Simulation summary

crystal, space group, case, functional, cleavage energy [J/m²]
Sr2SnI6, C2/m, "2D slab, 1-layer slab", rVV10, 0.22
Sb2SSeTe, Cm, "2D slab, 1-layer slab", rVV10, 0.41
α-SnO, P4/nmm, "sheet, 1 layer", DFT (LDA), 0.50
PoBiBr, P3m1, "2D slab, 2 monolayers", r2SCAN+D3(BJ), 0.42
RhClI2, C2/m, "sheet, 2 layers", r2SCAN+D3(BJ), 0.23
LaHBr2, P63/mmc, "2D slab, 3 monolayers", r2SCAN+D3(BJ), 0.22
YFBr2, Immm, "2D slab, 3 monolayers", HSE06+D3, 0.13
CaOCl, C2/m, "2D slab, 2 monolayers", HSE06+D3, 0.17
Ta3WSe8, Cm, "sheet, 2 layers", rVV10, 0.49
WSnS2Se2, Cm, "2D slab, 2 monolayers", rVV10, 0.44
TeSe2, C2/m, "sheet, 3 layers", PET-MAD-S 1.6+D3(BJ) (machine-learned potential), 0.39
ZrTeS4, P2/m, "2D slab, 3 monolayers", r2SCAN+D3(BJ), 0.33
Sn2TeSe6, C2/m, "2D slab, 2 monolayers", vdW-DF-C09, 0.41
ZrSn2S2Se4, C2/m, "2D slab, 2 monolayers", HSE06+D3, 0.23
MgSn4ZnO6, Cm, "2D slab, 2 monolayers", rVV10, 0.40
PbGeI4, C2/m, "sheet, 1 layer", rVV10, 0.26
LiZnCl3, Cmc21, "2D slab, 3 monolayers", CHGNet 0.3.0+D3(BJ) (machine-learned potential), 0.16
InGaSe2, P3m1, "2D slab, 1-layer slab", r2SCAN+D3(BJ), 0.25
ZrSHBr, R3m, "2D slab, 2 monolayers", PET-OMat-S+D3(BJ) (machine-learned potential), 0.45
InSb3STe5, Cm, "sheet, 1 layer", PET-OMAD-S+D3(BJ) (machine-learned potential), 0.74
SnZnSeTe, P63mc, "sheet, 1 layer", rVV10, 0.37
Al3B5N5P3, Cm, "2D slab, 2 monolayers", r2SCAN+D3(BJ)-ATM, 0.33
Sn2O3, C2/m, "2D slab, 2 monolayers", r2SCAN+D3(BJ)-ATM, 0.30
Nb3TeCl7, P-3m1, "sheet, 2 layers", r2SCAN+rVV10, 0.26